{"formula": "monoclinic As1 P5", "sg": "Cm, No. 8", "case": "phosphorus vacancy, 2a site (0.04, 0, 0.49), most favorable growth conditions for the defect", "xc": "r2SCAN+rVV10 with HSE06 band edges", "formation energy with Fermi level in mid gap [eV]": 1.50}